Computed values

With PBEsol, we obtain for FrK$_2$H$_3$ [P-3m1] an elastic constant C13 of 7.32 GPa, an elastic constant C33 of 23.73 GPa, an elastic constant C44 of 11.16 GPa, a Poisson's ratio (Hill average) of 0.203, a longitudinal speed of sound in a polycrystal of 2.761 km/s and a transverse speed of sound in a polycrystal of 1.685 km/s.
Calculations on the Li$_3$CeSb$_2$ (10-10) surface [P-3m1] (3.9 Å film) with PBEsol yield a work function of 3.21 eV.